First-principles data

| compound | space group | system | method | result | measured |
|---|---|---|---|---|---|
| RbMgScN₂ | P4̄m2 | - | LDA | elastic constant C13 15.56 GPa; elastic constant C33 77.97 GPa; elastic constant C44 1.51 GPa; Poisson's ratio (Hill average) 0.340 | - |
| TaS2 | P-3m1 | on the lattice of HfS2 | PBE+D3(BJ) | elastic constant C13 -0.70 GPa; elastic constant C33 25.45 GPa; elastic constant C44 15.03 GPa; Poisson's ratio (Hill average) 0.088 | - |
| Al₃PAs₂ | P3m1 | - | PBE+D3(BJ) | elastic constant C13 38.96 GPa; elastic constant C33 153.6 GPa; elastic constant C44 38.40 GPa | - |
| Ag2ClI | R-3m | - | GFN1-xTB (tight binding) | elastic constant C13 49.35 GPa; elastic constant C33 55.46 GPa; elastic constant C44 17.70 GPa; Poisson's ratio (Hill average) 0.397; longitudinal speed of sound in a polycrystal 3.399 km/s; transverse speed of sound in a polycrystal 1.407 km/s | - |
| InGa₄AlP₆ | R3 | - | PBEsol | elastic constant C13 38.43 GPa; elastic constant C33 173.9 GPa; elastic constant C44 37.79 GPa; Poisson's ratio (Hill average) 0.261; Vickers hardness (empirical estimate) 6.982 GPa; longitudinal speed of sound in a polycrystal 5.975 km/s | - |
| Mg5Se4Te | I-4m2 | - | PBEsol | elastic constant C13 40.08 GPa; elastic constant C33 53.90 GPa; elastic constant C44 20.25 GPa; Poisson's ratio (Hill average) 0.359; longitudinal speed of sound in a polycrystal 4.335 km/s; transverse speed of sound in a polycrystal 2.032 km/s | - |
| InGaB2N4 | P-42m | - | PBE | elastic constant C13 151.0 GPa; elastic constant C33 429.9 GPa; elastic constant C44 143.2 GPa | - |
| MoZrCN | P4/mmm | - | PBEsol | elastic constant C13 110.1 GPa; elastic constant C33 559.7 GPa; elastic constant C44 121.6 GPa; Poisson's ratio (Hill average) 0.253; longitudinal speed of sound in a polycrystal 8.164 km/s; transverse speed of sound in a polycrystal 4.694 km/s | - |
| Cd2SeTe | R-3m | - | PBEsol | elastic constant C13 48.60 GPa; elastic constant C33 93.02 GPa; elastic constant C44 31.95 GPa; Poisson's ratio (Hill average) 0.323; longitudinal speed of sound in a polycrystal 3.641 km/s; transverse speed of sound in a polycrystal 1.861 km/s | - |
| HfSSe | P3m1 | - | LDA | elastic constant C13 9.04 GPa; elastic constant C33 46.87 GPa; elastic constant C44 13.31 GPa; Poisson's ratio (Hill average) 0.212 | - |
| body-centered tetragonal Sn | I4/mmm | - | PBE | elastic constant C13 44.42 GPa; elastic constant C33 45.84 GPa; elastic constant C44 19.91 GPa; Poisson's ratio (Hill average) 0.420 | Sn (beta (white tin), I41/amd): Poisson's ratio 0.33 |
| CdHfMoO₆ | P312 | - | vdW-DF-C09 | elastic constant C13 82.93 GPa; elastic constant C33 133.2 GPa; elastic constant C44 44.47 GPa; Poisson's ratio (Hill average) 0.326; longitudinal speed of sound in a polycrystal 5.383 km/s; transverse speed of sound in a polycrystal 2.736 km/s | - |
| Li₂TaAsO₆ | R3̄ | - | PBEsol | elastic constant C13 128.7 GPa; elastic constant C33 306.9 GPa; elastic constant C44 140.3 GPa; Poisson's ratio (Hill average) 0.226; longitudinal speed of sound in a polycrystal 7.197 km/s; transverse speed of sound in a polycrystal 4.284 km/s | - |
| HfTaC₂ | P4/mmm | - | AM05 | elastic constant C13 107.4 GPa; elastic constant C33 710.7 GPa; elastic constant C44 193.7 GPa | - |
| TiTaC₂ | P4/mmm | - | r²SCAN | elastic constant C13 124.1 GPa; elastic constant C33 669.3 GPa; elastic constant C44 211.2 GPa; Poisson's ratio (Hill average) 0.199; longitudinal speed of sound in a polycrystal 7.875 km/s; transverse speed of sound in a polycrystal 4.830 km/s | - |
| Cs₃Rb₂Br₂I₃ | I4/mmm | - | PBE | elastic constant C13 5.14 GPa; elastic constant C33 32.50 GPa; elastic constant C44 3.79 GPa | - |